DFT results

[PET-MAD-S 1.6 (machine-learned potential)] Ba2SrWO6 [R-3, rhombohedral]: volume per atom = 15.8 A^3/atom